An In atom (bonded to 5 O; to 6 O without the defect; 2.37 Å from the defect) at an O vacancy holding one H (charge +1; as H on metal; the missing O was bonded to 1 In and 3 Zn; nearest metals Zn at 1.9 Å, Zn at 1.9 Å, In at 2.4 Å, Zn at 2.8 Å and In at 3.0 Å) in amorphous In-Zn-O with In:Zn = 1:2 was studied in LAK on r²SCAN geometries (remark: such values missed their lab check, which had only other elements; a learned potential made the glass; includes a lasting rearrangement of the glass), where its quadrupole coupling C_Q of ¹¹⁵In equals 139 MHz.